Formula; Symmetry; Theory; Volume [Å³/atom]
Y3Zn2CdIn6; C2/m; HSEsol+SOC; 22.2
TaMoRuPt; Ama2; r²SCAN; 15.6